{"formula": "In-Ga-O in the amorphous phase (In:Ga at. ratio 1:2)", "case": "O atom (bonded to 3 Ga; to 1 In and 3 Ga without the defect; 2.59 Å from the defect) at an O vacancy holding one H (charge -1; as H on metal; the missing O was bonded to 2 In and 1 Ga; nearest metals In at 1.6 Å, Ga at 1.8 Å, In at 2.5 Å, Ga at 3.1 Å and Ga at 3.3 Å)", "xc": "r²SCAN", "remark": "such values missed their lab check; a learned potential made the glass; metals trap two of the electrons, and in HSE06 such forms are almost never as stable as charge +1", "¹⁷O quadrupole coupling C_Q (eQV_zz/h) [MHz]": 3.78, "quadrupolar asymmetry parameter ηQ": 0.50}
{"formula": "In-Zn-O in the amorphous phase (In:Zn at. ratio 1:5)", "case": "O atom (bonded to 4 Zn; 3.04 Å from the defect) at an O vacancy holding one H (charge +1; as H on metal; the missing O was bonded to 4 Zn; nearest metals Zn at 1.9 Å, Zn at 2.0 Å, Zn at 2.2 Å, Zn at 2.3 Å and Zn at 2.7 Å)", "xc": "LAK on r2SCAN geometries", "remark": "such values missed their lab check; a learned potential made the glass", "¹⁷O quadrupole coupling C_Q (eQV_zz/h) [MHz]": -3.50}
{"formula": "a-In–Ga–Zn–O with cation ratio In:Ga:Zn = 3:2:1", "case": "O atom (of a hydroxyl; neighbours Ga at 1.99 Å (which has 5 O), In at 2.25 Å (6 O), In at 2.28 Å (6 O); H at 1.008 Å; 1.01 Å from the defect) at interstitial H (charge +1; as a hydroxyl; nearest metals In at 2.6 Å, In at 2.6 Å, Ga at 2.6 Å, Ga at 2.7 Å and In at 3.0 Å)", "xc": "r²SCAN", "remark": "such values missed their lab check; a learned potential made the glass", "¹⁷O quadrupole coupling C_Q (eQV_zz/h) [MHz]": -4.21, "quadrupolar asymmetry parameter ηQ": 0.74}
{"formula": "Ga-Zn-O in the amorphous phase (Ga:Zn at. ratio 1:1)", "case": "O atom (bonded to 1 Ga and 2 Zn at 1.83 to 1.91 Å), defect-free, quenched sample 3", "xc": "HSE06 on r2SCAN geometries", "remark": "such values missed their lab check; a learned potential made the glass", "¹⁷O quadrupole coupling C_Q (eQV_zz/h) [MHz]": 6.25}
{"formula": "a-In–Ga–Zn–O with cation ratio In:Ga:Zn = 2:3:1", "case": "O atom (bonded to 4 In at 2.17 to 2.23 Å), defect-free, quenched sample 7", "xc": "r²SCAN", "remark": "such values missed their lab check; a learned potential made the glass", "¹⁷O quadrupole coupling C_Q (eQV_zz/h) [MHz]": 1.06, "quadrupolar asymmetry parameter ηQ": 0.33}
{"formula": "a-In–Ga–Zn–O with cation ratio In:Ga:Zn = 3:1:1", "case": "O atom (bonded to 1 In and 2 Ga; 2.70 Å from the defect) at an O vacancy with one H 3.9 Å away (charge -1; as H on metal; the missing O was bonded to 2 In and 1 Zn; the metals nearest to the vacant site are Ga at 1.1 Å, Zn at 1.8 Å, Zn at 2.0 Å, In at 3.3 Å and Zn at 3.4 Å)", "xc": "HSE06 on r2SCAN geometries", "remark": "such values missed their lab check; a learned potential made the glass; it may ionize in a larger cell; metals trap two of the electrons, and in HSE06 such forms are almost never as stable as charge +1", "¹⁷O quadrupole coupling C_Q (eQV_zz/h) [MHz]": 6.12}
{"formula": "In-Ga-O in the amorphous phase (In:Ga at. ratio 1:1)", "case": "O atom (bonded to 1 In and 2 Ga; 3.65 Å from the defect) at an O vacancy with one H 2.1 Å away (charge -1; as H on metal; the missing O was bonded to 1 In and 2 Ga; the metals nearest to the vacant site are Ga at 1.4 Å, In at 1.7 Å, Ga at 2.5 Å, Ga at 3.4 Å and Ga at 3.4 Å)", "xc": "HSE06 on r2SCAN geometries", "remark": "such values missed their lab check; a learned potential made the glass; the structure isn't a minimum in HSE06; metals trap two of the electrons, and in HSE06 such forms are almost never as stable as charge +1", "¹⁷O quadrupole coupling C_Q (eQV_zz/h) [MHz]": 6.52}
{"formula": "amorphous In-Ga oxide (In:Ga = 2:1)", "case": "O atom (bonded to 1 In and 2 Ga; 3.20 Å from the defect) at an O vacancy holding one H (charge -1; as H on metal; the missing O was bonded to 1 In and 2 Ga; nearest metals In at 1.5 Å, Ga at 2.1 Å, Ga at 2.1 Å, In at 3.2 Å and Ga at 3.4 Å)", "xc": "HSE06 on r2SCAN geometries", "remark": "such values missed their lab check; a learned potential made the glass; the structure isn't a minimum in HSE06; it may ionize in a larger cell; metals trap two of the electrons, and in HSE06 such forms are almost never as stable as charge +1", "¹⁷O quadrupole coupling C_Q (eQV_zz/h) [MHz]": 5.55}
{"formula": "a-In–Ga–Zn–O with cation ratio In:Ga:Zn = 5:1:6", "case": "O atom (bonded to 1 In, 1 Ga and 2 Zn; 3.81 Å from the defect) at interstitial H (charge +1; as a hydroxyl; nearest metals In at 2.5 Å, In at 2.6 Å, In at 2.7 Å, Ga at 2.7 Å and Zn at 3.0 Å)", "xc": "r²SCAN", "remark": "such values missed their lab check; a learned potential made the glass", "¹⁷O quadrupole coupling C_Q (eQV_zz/h) [MHz]": 1.95, "quadrupolar asymmetry parameter ηQ": 0.33}
{"formula": "Ga-Zn-O in the amorphous phase (Ga:Zn at. ratio 2:1)", "case": "O atom (bonded to 2 Ga and 1 Zn; to 2 Ga and 2 Zn without the defect; 2.68 Å from the defect) at an O vacancy holding one H (charge +1; as H on metal; the missing O was bonded to 2 Ga and 2 Zn; nearest metals Ga at 2.2 Å, Zn at 2.4 Å, Ga at 2.4 Å, Zn at 2.6 Å and Ga at 3.5 Å)", "xc": "LAK on r2SCAN geometries", "remark": "such values missed their lab check; a learned potential made the glass", "¹⁷O quadrupole coupling C_Q (eQV_zz/h) [MHz]": 4.89}
{"formula": "amorphous form of Ga₂O₃", "case": "O atom (bonded to 3 Ga; 1.63 Å from the defect) at interstitial H (charge -1; as a hydroxyl; nearest metals Ga at 2.4 Å, Ga at 2.6 Å, Ga at 2.6 Å, Ga at 2.7 Å and Ga at 2.8 Å)", "xc": "HSE06 on r2SCAN geometries", "remark": "such values missed their lab check; a learned potential made the glass; metals trap two of the electrons; includes a lasting rearrangement of the glass", "¹⁷O quadrupole coupling C_Q (eQV_zz/h) [MHz]": 5.01}
{"formula": "In-Zn-O in the amorphous phase (In:Zn at. ratio 5:1)", "case": "O atom (bonded to 4 In; 3.50 Å from the defect) at interstitial H (charge -1; as H on metal; nearest metals In at 1.9 Å, In at 2.0 Å, In at 2.9 Å, In at 3.1 Å and In at 3.3 Å)", "xc": "r²SCAN", "remark": "such values missed their lab check; a learned potential made the glass; usually not the lowest form at this charge; includes a lasting rearrangement of the glass", "¹⁷O quadrupole coupling C_Q (eQV_zz/h) [MHz]": 2.27, "quadrupolar asymmetry parameter ηQ": 0.83}
{"formula": "In-Ga-O in the amorphous phase (In:Ga at. ratio 1:5)", "case": "O atom (bonded to 3 Ga; 1.97 Å from the defect) at an O vacancy (charge +2; the missing O was bonded to 3 Ga; nearest metals Ga at 1.8 Å, Ga at 2.0 Å, Ga at 2.3 Å, Ga at 2.5 Å and Ga at 3.2 Å)", "xc": "LAK on r2SCAN geometries", "remark": "such values missed their lab check; a learned potential made the glass; includes a lasting rearrangement of the glass", "¹⁷O quadrupole coupling C_Q (eQV_zz/h) [MHz]": -3.90}
{"formula": "amorphous In-Ga-Zn oxide (In:Ga:Zn = 2:1:3)", "case": "O atom (bonded to 4 Zn; 3.41 Å from the defect) at an O vacancy holding one H (charge +1; as H on metal; the missing O was bonded to 2 In and 2 Zn; nearest metals Zn at 2.0 Å, In at 2.3 Å, In at 2.3 Å, Zn at 3.0 Å and Zn at 3.1 Å)", "xc": "HSE06 on r2SCAN geometries", "remark": "such values missed their lab check; a learned potential made the glass", "¹⁷O quadrupole coupling C_Q (eQV_zz/h) [MHz]": 2.41}
{"formula": "a-In–Ga–Zn–O with cation ratio In:Ga:Zn = 1:4:1", "case": "O atom (bonded to 2 In and 2 Ga; 3.51 Å from the defect) at interstitial H (charge +1; as a hydroxyl; nearest metals Zn at 2.4 Å, In at 2.7 Å, In at 2.8 Å, Zn at 2.9 Å and Ga at 3.2 Å)", "xc": "LAK on r2SCAN geometries", "remark": "such values missed their lab check; a learned potential made the glass", "¹⁷O quadrupole coupling C_Q (eQV_zz/h) [MHz]": 1.48}
{"formula": "a-In–Ga–Zn–O with cation ratio In:Ga:Zn = 1:1:4", "case": "O atom (bonded to 1 In and 3 Zn; to 1 In and 2 Zn without the defect; 2.58 Å from the defect) at interstitial H (charge -1; as H on metal; nearest metals Zn at 1.6 Å, Zn at 1.7 Å, In at 2.9 Å, In at 2.9 Å and Zn at 3.0 Å)", "xc": "LAK on r2SCAN geometries", "remark": "such values missed their lab check; a learned potential made the glass; usually not the lowest form at this charge", "¹⁷O quadrupole coupling C_Q (eQV_zz/h) [MHz]": 2.37}
{"formula": "amorphous form of In₂O₃", "case": "O atom (neighbours In at 2.01 Å (which has 5 O), In at 2.08 Å (5 O), In at 2.09 Å (5 O); 2.44 Å from the defect) at an O vacancy (charge +2; the missing O was bonded to 3 In; nearest metals In at 2.1 Å, In at 2.2 Å, In at 2.4 Å, In at 2.8 Å and In at 3.3 Å)", "xc": "HSE06 on r2SCAN geometries", "remark": "such values missed their lab check; a learned potential made the glass", "¹⁷O quadrupole coupling C_Q (eQV_zz/h) [MHz]": 6.81, "quadrupolar asymmetry parameter ηQ": 0.34}
{"formula": "amorphous Ga-Zn oxide (Ga:Zn = 1:5)", "case": "O atom (bonded to 4 Zn; 3.10 Å from the defect) at interstitial H (charge +1; as a hydroxyl; nearest metals Zn at 2.4 Å, Ga at 2.5 Å, Zn at 2.6 Å, Ga at 2.6 Å and Zn at 2.8 Å)", "xc": "HSE06 on r2SCAN geometries", "remark": "such values missed their lab check; a learned potential made the glass", "¹⁷O quadrupole coupling C_Q (eQV_zz/h) [MHz]": -2.12}
{"formula": "In-Zn-O in the amorphous phase (In:Zn at. ratio 1:2)", "case": "O atom (bonded to 1 In and 4 Zn at 2.01 to 2.29 Å), defect-free, quenched sample 6", "xc": "HSE06 on r2SCAN geometries", "remark": "such values missed their lab check; a learned potential made the glass", "¹⁷O quadrupole coupling C_Q (eQV_zz/h) [MHz]": 1.47}
{"formula": "reduced-density amorphous InGaZnO₄ (ρ = 5.24 g cm⁻³)", "case": "O atom (bonded to 1 In, 1 Ga and 2 Zn; 3.93 Å from the defect) at interstitial H (charge +1; as a hydroxyl; nearest metals Zn at 2.5 Å, Zn at 2.6 Å, Ga at 3.3 Å, Zn at 3.4 Å and In at 3.4 Å)", "xc": "r²SCAN", "remark": "such values missed their lab check; a learned potential made the glass; includes a lasting rearrangement of the glass; the sign means little, as η is near 1", "¹⁷O quadrupole coupling C_Q (eQV_zz/h) [MHz]": -3.16, "quadrupolar asymmetry parameter ηQ": 0.98}
{"formula": "amorphous Ga-Zn oxide (Ga:Zn = 5:1)", "case": "O atom (bonded to 3 Ga; 1.63 Å from the defect) at an O vacancy with two H 2.7 and 4.2 Å away (charge +2; as one H on metal and a hydroxyl; the missing O was bonded to 3 Ga; the metals nearest to the vacant site are Ga at 2.0 Å, Ga at 2.1 Å, Ga at 2.4 Å, Ga at 2.8 Å and Ga at 3.4 Å)", "xc": "r²SCAN", "remark": "such values missed their lab check; a learned potential made the glass", "¹⁷O quadrupole coupling C_Q (eQV_zz/h) [MHz]": 6.20, "quadrupolar asymmetry parameter ηQ": 0.54}
{"formula": "amorphous In-Ga-Zn oxide (In:Ga:Zn = 1:2:1)", "case": "O atom (bonded to 2 Ga and 1 Zn at 1.85 to 1.96 Å), defect-free, quenched sample 8", "xc": "r²SCAN", "remark": "such values missed their lab check; a learned potential made the glass", "¹⁷O quadrupole coupling C_Q (eQV_zz/h) [MHz]": 5.55, "quadrupolar asymmetry parameter ηQ": 0.42}